Simulation summary

According to SevenNet-0 (machine-learned potential), the (11-20) surface of GaBN2 (P3m1) (4.3 Å film) has a surface formation energy of 0.80 J/m².
At the GGA-PBEsol level, a (100) slab of Mg2Sn2GeO8 (C2/m, #12) (film 15.0 angstroms in thickness) shows a surface formation energy of 0.78 J/m².
At the MACE-MPA-0 (machine-learned potential) level, the (100) surface of Zr2CoGe (P21/m) (10.1 Å film) shows a surface formation energy of 1.57 J/m².
According to PET-MAD-S 1.6 (machine-learned potential), the (100) surface of MgTl2SiSe4 (I-42m) (7.9 Å film) has a surface formation energy of 0.20 J/m².
At the PET-OMat-S (machine-learned potential) level, a (001) slab of Zr3Au2Zn4 (C2/m, #12) (film 7.0 angstroms in thickness) shows a surface formation energy of 1.25 J/m².
According to EAM (force field), a (110) slab of Pt3Ag2 (I4/mmm, #139) (film 7.8 angstroms in thickness) has a surface formation energy of 1.70 J/m².
According to r²SCAN, the (001) surface of RbSb (P212121) (12.7 Å film) has a surface formation energy of 0.17 J/m².
At the HSE06 level, a (010) slab of ScWO4 (Cmmm, #65) (film 3.5 angstroms in thickness) (remark: doubtful: it includes the strain energy of another functional's geometry) shows a surface formation energy of 0.94 J/m².
According to r²SCAN, a (100) slab of Zn2ZrF8 (C2/m, #12) (film 9.4 angstroms in thickness) has a surface formation energy of 0.34 J/m².
According to r2SCAN+D3(BJ)-ATM, a (100) slab of Sc4AsS3 (I4/mmm, #139) (film 5.2 angstroms in thickness) has a surface formation energy of 0.76 J/m².
According to r²SCAN, a (100) slab of Ta2Ge (Pnma, #62) (film 13.6 angstroms in thickness) has a surface formation energy of 3.12 J/m².
At the r²SCAN level, a (100) slab of ordered Ga0.5Al0.5As0.5Sb0.5 (Pmm2, #25) (film 10.5 angstroms in thickness) shows a surface formation energy of 0.66 J/m².
At the LDA level, a (11-20) slab of Nb2CuCS2 (P3m1, #156) (film 8.3 angstroms in thickness) (remark: doubtful: it includes the strain energy of another functional's geometry) shows a surface formation energy of 1.87 J/m².
According to MACE-MPA-0 (machine-learned potential), a (010) slab of YPdGe2 (P21/m, #11) (film 8.5 angstroms in thickness) has a surface formation energy of 0.84 J/m².
At the LDA level, the (10-10) surface of V2Fe (P-3m1) (14.0 Å film) (remark: doubtful: it includes the strain energy of another functional's geometry) shows a surface formation energy of 3.48 J/m².
According to GGA-PBEsol, a (010) slab of MnCoAlB2 (Amm2, #38) (film 8.7 angstroms in thickness) has a surface formation energy of 3.31 J/m².
At the BLYP level, the (010) surface of Ti3AuAl2 (Cmmm) (5.9 Å film) (remark: doubtful: it includes the strain energy of another functional's geometry) shows a surface formation energy of 1.31 J/m².
According to SOGGA, a (100) slab of In4SbTe3 (I4/mmm, #139) (film 15.3 angstroms in thickness) (remark: doubtful: it includes the strain energy of another functional's geometry) has a surface formation energy of 0.35 J/m².
At the r²SCAN level, a (100) slab of Zr3FeCu (C2/m, #12) (film 15.7 angstroms in thickness) shows a surface formation energy of 1.78 J/m².
According to HSE06, a (001) slab of KICl2 (C2/c, #15) (film 8.7 angstroms in thickness) has a surface formation energy of 0.05 J/m².
According to r²SCAN, the (100) surface of Sr2CuO2ClI (I4mm) (7.9 Å film) has a surface formation energy of 0.74 J/m².
According to HSE06, a (11-20) slab of ordered In0.75Al0.25As (P3m1, #156) (film 8.4 angstroms in thickness) has a surface formation energy of 0.48 J/m².
According to LDA, a (010) slab of ZrRhGe (Pnma, #62) (film 8.0 angstroms in thickness) (remark: doubtful: it includes the strain energy of another functional's geometry) has a surface formation energy of 2.38 J/m².
At the HSE06 level, the (010) surface of Pd2AsTe (P21/c) (9.7 Å film) (remark: doubtful: it includes the strain energy of another functional's geometry) shows a surface formation energy of 0.71 J/m².
At the BEEF-vdW level, a (010) slab of Pd6Cu5Ge (Cmmm, #65) (film 18.9 angstroms in thickness) (remark: doubtful: it includes the strain energy of another functional's geometry) shows a surface formation energy of 1.36 J/m².
According to r²SCAN, a (010) slab of Pb3S2Te (C2/c, #15) (film 19.5 angstroms in thickness) has a surface formation energy of 0.32 J/m².
According to r2SCAN+D3(BJ), a (010) slab of ordered Mg0.5Cd0.25Zn0.25Se (Cm, #8) (film 8.3 angstroms in thickness) (remark: doubtful: it includes the strain energy of another functional's geometry) has a surface formation energy of 0.52 J/m².
At the rMS-RPBEl level, a (100) slab of Ni5Zn2As (I4/mmm, #139) (film 9.0 angstroms in thickness) (remark: doubtful: it includes the strain energy of another functional's geometry) shows a surface formation energy of 1.73 J/m².
According to MACE-MPA-0 (machine-learned potential), a (100) slab of Au3Cu (I4/mmm, #139) (film 4.0 angstroms in thickness) has a surface formation energy of 0.92 J/m².
According to LDA, a (11-20) slab of CaHgO2 (R-3m, #166) (film 7.1 angstroms in thickness) has a surface formation energy of 0.89 J/m².
At the HISS level, a (001) slab of Ba9Ga4 (I4/m, #87) (film 8.4 angstroms in thickness) (remark: doubtful: it includes the strain energy of another functional's geometry) shows a surface formation energy of 0.36 J/m².
According to BLYP, a (11-20) slab of RbCrF6 (R-3, #148) (film 7.5 angstroms in thickness) has a surface formation energy of 0.11 J/m².